[HISS] N_O in a-InGaZnO4 (cooling rate 3 K/ps), at an O site originally bonded to Zn at 1.96 Å, Ga at 2.02 Å, In at 2.19 Å, In at 2.26 Å (remark: a learned potential made the glass; not checked against measurements, and a related check on crystals missed; a single hole may be bound too weakly; one site in one model): E_CBM - E(1+/0) = 1.24 eV, E_CBM - E(0/1-) = 1.48 eV, E(1+/0) - E_VBM = 2.16 eV, E(0/1-) - E_VBM = 1.92 eV